DFT results

Compound & Space group & Theory & Computed energy gap [eV] \\
\hline
Al2In3P4Sb & No. 8 & DFT-PBE & 0.39 \\